With MS0, we obtain for the (0001) surface plane of In3Ti3Sc [P6_3/m] (11.7 Å slab) (remark: doubtful: it includes the strain energy of another functional's geometry) a surface energy of 1.29 J/m2.
With r2SCAN+D3(BJ), we obtain for a sheet of NpO2F2 [R-3m] (1 layer) (remark: doubtful) a computed band gap of 0.00 eV.